Calculated properties

thermal ALD cycle Ru(tmm)(CO)3 / purge / HCOOH / purge for Ru on Ru(10-11), doses: 10 Pa for 2 s then 100 Pa for 10 s, with 5 s purges, tmm: trimethylenemethane | a mean-field microkinetic model on optB88-vdW//rev-vdW-DF2 (worse than guessing on published processes) (remark: this model missed its lab check; the model has no sink for the precursor's carbon, so any that stays limits growth; self-limited growth) | net GPC (Ru, 400 °C): 3.9 atoms/nm²
RuSi growth by thermal ALD on CsCl-type RuSi(110) with Ru/Si termination (RuH2(PF3)4 pulsed first, SiH2Cl2 second), doses: 10 Pa for 2 s then 100 Pa for 10 s, with 5 s purges | a mean-field microkinetic model on r2SCAN+rVV10//rev-vdW-DF2 (worse than guessing on published processes) (remark: this model missed its lab check; growth from the precursor alone may be false; some by-products' volatility is assumed; unlimited, CVD-like growth from an endless supply of gas, off the film's composition) | net GPC (Ru, 300 °C): 2.7 atoms/nm² | net GPC (Si, 300 °C): 4.0 atoms/nm²